Within PBE+D3(BJ), a sheet of Li4OI2 (I4/mmm) (2 layers) is found to have an electron affinity of 1.4 eV. The (11-20) surface of Ga2AlSb3 (P3m1) (4.4 Å film) was studied in r2SCAN, where its calculated band gap equals 1.4 eV. Within rev-vdW-DF2, a 2D slab of monoclinic SnPtS2Se2 (P2/m) (1-layer) is found to have a mean electron mass of 0.46 electron masses. A 2D slab of trigonal ordered InSe0.5S0.5 (P3m1) (N = 2 layers) was studied in PBE, where its calculated smallest direct gap equals 1.289 eV.